Computed values

Zn2VAsO7 (space group C2/m), C2/m atomic arrangement with 0% mixed pairs / DFT (PBEsol) / V/N: 12 A^3/atom
TiVGe2Si2 (space group F222) / PET-OMAD-S (machine-learned potential) / V/N: 14 A^3/atom
MgZn4O5 (space group Cm) / SevenNet-l3i5 (machine-learned potential) / V/N: 12 A^3/atom
Ti3Hf2C2N3 (space group Imm2) / MACE-MPA-0 (machine-learned potential) / V/N: 11 A^3/atom
ScInO2Se (space group P2/m), at 10 GPa / DFT (PBEsol) / V/N: 15 A^3/atom
Nb2NiCo3 (space group P6_3/mmc) / DFT (PBEsol) / V/N: 12 A^3/atom
Sr2ZrRuO6 (space group I4/m), +2% isotropic strain within the (001) plane / MACE-MPA-0 (machine-learned potential) / V/N: 14 A^3/atom
AgIn (space group P-6m2) / DFT (PBEsol) / V/N: 20 A^3/atom